[one-shot HSE06 on r2SCAN+rVV10 orbitals and geometries] freestanding (111) film of cubic-phase CeO2 (fluorite, space group Fm-3m) with a thickness of 5 cation layers, at -2% biaxial strain, bare (remark: this method missed its lab check; the k-mesh can miss a band edge): bulk-referenced ionization potential (average of the two surfaces) = 7.41 eV
[r2SCAN+rVV10] a free-standing (10-10) film of 6 cation layers cut from wurtzite (P63mc) GaN, 2×1 cell, bare, doped with 1 In for Ga per 33 Å² cell, dopants in the second cation layer (remark: not checked against measurements; the k-mesh can miss a band edge): IE (dopant-side face) = 5.74 eV, E_vac − E_VBM at the far surface = 5.91 eV, electron affinity of the surface near the dopants = 3.92 eV, electron affinity of the far surface = 4.10 eV, calculated band-gap energy (counting any surface states) = 1.81 eV
[r2SCAN+rVV10] a free-standing (001) film of 6 cation layers cut from α-PbO2-type (Pbcn) TiO2, indexed on a 4.5 × 5.5 × 4.9 Å cell, 2×1 cell, with 2 HF taken up on each face per 50 Å² cell (remark: the same calculation in HSE06 missed its lab check; sensitive to the arrangement of H; the k-mesh can miss a band edge): bulk-referenced ionization potential (average of the two surfaces) = 8.03 eV
[r2SCAN+rVV10] a free-standing (101) film of 6 cation layers cut from tetragonal (P42/nmc) ZrO2, indexed on a 3.6 × 3.6 × 5.2 Å cell, with 2 H2O taken up on each face, doped with 1 Al for Zr and 1 interstitial H per 45 Å² cell, dopants in the middle layers (remark: not checked against measurements; the doped film is only metastable; sensitive to the arrangement of H; the k-mesh can miss a band edge): ionisation energy on the higher-vacuum-level side = 6.80 eV, IE (lower-E_vac face) = 6.69 eV, electron affinity (EA) at the higher-vacuum-level face = 2.38 eV, electron affinity χ at the face with the lower vacuum level = 2.26 eV, calculated band-gap energy (counting any surface states) = 4.42 eV
[one-shot HSE06 on r2SCAN+rVV10 orbitals and geometries] slab model of the orthorhombic Pca21 Hf0.5Zr0.5O2 (010) surface (free-standing, 6 cation layers), polar axis c, Hf and Zr in alternate planes, 2×1 cell, bare, doped with 1 Ti for Hf per 53 Å² cell, dopants in the middle layers (remark: not checked against measurements; the k-mesh can miss a band edge): ionisation energy on the higher-vacuum-level side = 8.89 eV, IE (lower-E_vac face) = 8.70 eV, electron affinity (EA) at the higher-vacuum-level face = 3.95 eV, electron affinity χ at the face with the lower vacuum level = 3.75 eV, calculated band-gap energy (counting any surface states) = 4.94 eV
[one-shot HSE06 on r2SCAN+rVV10 orbitals and geometries] slab model of the orthorhombic Pca21 Hf0.5Zr0.5O2 (001) surface (free-standing, 4 cation layers), polar axis c, Hf and Zr in alternate planes, with 2 H2O taken up on each face per 26 Å² cell (remark: this method missed its lab check; it may have no barrier to the lower form; sensitive to the arrangement of H; only metastable; the k-mesh can miss a band edge): bulk-referenced ionization potential of the positively polarized surface = 5.55 eV, ionisation potential from the bulk valence band maximum at the negatively polarised face = 6.12 eV
[one-shot HSE06 on r2SCAN+rVV10 orbitals and geometries] slab model of the orthorhombic Pca21 ZrO2 (100) surface (free-standing, 6 cation layers), polar axis c, 1×2 cell, bare, doped with 1 Zn for Zr and 1 O vacancy per 51 Å² cell, dopants in the second cation layer (remark: not checked against measurements; the k-mesh can miss a band edge): IE (dopant-side face) = 8.56 eV, E_vac − E_VBM at the far surface = 8.36 eV, electron affinity of the surface near the dopants = 3.34 eV, electron affinity of the far surface = 3.14 eV, calculated band-gap energy (counting any surface states) = 5.22 eV
[r2SCAN+rVV10] free-standing (211) slab of antipolar orthorhombic (Pbca) HfO2 with 5 cation layers, indexed on a 10.0 × 5.2 × 5.0 Å cell, with 3 HF taken up on each face per 89 Å² cell (remark: not checked against measurements; sensitive to the arrangement of H; the k-mesh can miss a band edge): ionisation energy I (mean of top and bottom faces) = 7.92 eV, electron affinity χ (two-surface average) = 3.14 eV, calculated band-gap energy (counting any surface states) = 4.78 eV
[r2SCAN+rVV10] isolated ZnO(100) slab of 8 cation planes built from the B1 (Fm-3m) phase, 2×2 cell, with 2 HF taken up on each face per 36 Å² cell (remark: not checked against measurements; sensitive to the arrangement of H; the k-mesh can miss a band edge): ionisation energy I (mean of top and bottom faces) = 4.33 eV, electron affinity χ (two-surface average) = 2.86 eV, calculated band-gap energy (counting any surface states) = 1.46 eV
[one-shot HSE06 on r2SCAN+rVV10 orbitals and geometries] a free-standing (-111) film of 6 cation layers cut from monoclinic (P21/c) Hf0.5Zr0.5O2, Hf and Zr in alternate planes, bare, doped with 2 In for Hf and 1 O vacancy per 44 Å² cell, dopants in the outermost cation layer (remark: not checked against measurements; the k-mesh can miss a band edge): IE (dopant-side face) = 7.00 eV, E_vac − E_VBM at the far surface = 7.59 eV, electron affinity of the surface near the dopants = 2.99 eV, electron affinity of the far surface = 3.57 eV, calculated band-gap energy (counting any surface states) = 4.01 eV
[r2SCAN+rVV10] slab model of the orthorhombic Pca21 ZrO2 (100) surface (free-standing, 6 cation layers), polar axis c, 1×2 cell, bare, doped with 1 Ba for Zr and 1 O vacancy per 51 Å² cell, dopants in the second cation layer (remark: not checked against measurements; includes a lasting rearrangement of the host; the k-mesh can miss a band edge): IE (dopant-side face) = 7.59 eV, E_vac − E_VBM at the far surface = 7.58 eV, electron affinity of the surface near the dopants = 3.57 eV, electron affinity of the far surface = 3.56 eV, calculated band-gap energy (counting any surface states) = 4.02 eV
[HSE06 on r2SCAN+rVV10 geometries] (-201) slab in vacuum with 4 cation layers cleaved from bulk θ-Al2O3 (space group C2/m), indexed on a 11.8 × 2.9 × 5.6 Å cell, bare (remark: this method missed its lab check; the k-mesh can miss a band edge): bulk-referenced ionization potential (average of the two surfaces) = 8.68 eV
[r2SCAN+rVV10] slab model of the orthorhombic Pca21 HfO2 (100) surface (free-standing, 6 cation layers), polar axis c, 1×2 cell, bare, doped with 2 Dy for Hf and 1 O vacancy per 51 Å² cell, dopants in the outermost cation layer (remark: not checked against measurements; the doped film is only metastable; the k-mesh can miss a band edge; 4f levels left out): IE (dopant-side face) = 6.62 eV, E_vac − E_VBM at the far surface = 7.67 eV, electron affinity of the surface near the dopants = 2.87 eV, electron affinity of the far surface = 3.93 eV, calculated band-gap energy (counting any surface states) = 3.74 eV
[r2SCAN+rVV10] vacuum-separated Hf0.5Zr0.5O2 (101) slab containing 6 cation planes and constructed from the tetragonal structure (space group P42/nmc), indexed on a 3.6 × 3.6 × 5.2 Å cell, Hf and Zr in alternate planes, bare, doped with 2 Lu for Hf and 1 O vacancy per 45 Å² cell, dopants in the middle layers (remark: not checked against measurements; the doped film is only metastable; the k-mesh can miss a band edge; 4f levels left out): ionisation energy on the higher-vacuum-level side = 7.15 eV, IE (lower-E_vac face) = 6.72 eV, electron affinity (EA) at the higher-vacuum-level face = 2.93 eV, electron affinity χ at the face with the lower vacuum level = 2.50 eV, calculated band-gap energy (counting any surface states) = 4.22 eV
[r2SCAN+rVV10] a free-standing (-111) film of 6 cation layers cut from monoclinic (P21/c) ZrO2, with 2 H2O taken up on each face, doped with 1 La for Zr and 1 interstitial H per 44 Å² cell, dopants in the middle layers (remark: not checked against measurements; sensitive to the arrangement of H; the k-mesh can miss a band edge): ionisation energy on the higher-vacuum-level side = 6.66 eV, IE (lower-E_vac face) = 6.30 eV, electron affinity (EA) at the higher-vacuum-level face = 2.72 eV, electron affinity χ at the face with the lower vacuum level = 2.36 eV, calculated band-gap energy (counting any surface states) = 3.95 eV
[r2SCAN+rVV10] freestanding (111) film of cubic-phase CeO2 (fluorite, space group Fm-3m) with a thickness of 6 cation layers, 1×2 cell, bare, doped with 2 La for Ce and 1 O vacancy per 102 Å² cell, dopants in the outermost cation layer (remark: not checked against measurements; the k-mesh can miss a band edge): IE (dopant-side face) = 6.34 eV, E_vac − E_VBM at the far surface = 6.54 eV, electron affinity of the surface near the dopants = 4.29 eV, electron affinity of the far surface = 4.49 eV, calculated band-gap energy (counting any surface states) = 2.05 eV
[r2SCAN+rVV10] free-standing 4-cation-layer film of hexagonal P-3m1 La2O3 with (0001) faces, indexed on a 3.9 × 3.9 × 6.1 Å cell, 2×2 cell, with 1 × (O replaced by 2 F) on each face per 53 Å² cell (remark: the same calculation in HSE06 missed its lab check; it may have no barrier to the lower form; only metastable; the k-mesh can miss a band edge): ionisation energy from the bulk band edge (face with the higher vacuum level) = 5.75 eV, E_vac − E_VBM(bulk) on the side with the lower vacuum level = 5.68 eV
[r2SCAN+rVV10] unsupported (100)-oriented slab of 6 cation layers from the P42/mnm body-centred tetragonal polymorph of AlN, indexed on a 5.3 × 5.3 × 3.1 Å cell, 2×1 cell, with 2 HF taken up on each face per 33 Å² cell (remark: the same calculation in HSE06 missed its lab check; sensitive to the arrangement of H; the k-mesh can miss a band edge): bulk-referenced ionization potential (average of the two surfaces) = 8.54 eV
[r2SCAN+rVV10] vacuum-separated HfO2 (101) slab containing 6 cation planes and constructed from the tetragonal structure (space group P42/nmc), indexed on a 3.6 × 3.6 × 5.2 Å cell, with 2 H2O taken up on each face, doped with 2 La for Hf and 1 O vacancy per 45 Å² cell, dopants in the middle layers (remark: not checked against measurements; the doped film is only metastable; sensitive to the arrangement of H; the k-mesh can miss a band edge): ionization potential, face with the higher vacuum level before doping = 6.37 eV, ionisation energy at the face with the lower vacuum level before doping = 6.93 eV, electron affinity on the side that had the higher vacuum level in the undoped film = 2.18 eV, electron affinity at the face with the lower vacuum level before doping = 2.74 eV, calculated band-gap energy (counting any surface states) = 4.19 eV